At the PBEsol, at 300 K with vibrations level, Co3RuPd2 (P21/m) shows a volume at 300 K with vibrations by PBEsol of 12.55 Å³ per atom. At the PBEsol, at 300 K with vibrations level, Sr8Pd (Fm-3m, no. 225) shows a volume at 300 K with vibrations by PBEsol of 48.29 Å³ per atom.